monoclinic NbTiLaO6 (space group Cm, #8) by r2SCAN meta-GGA -> E_f -3.37 eV per atom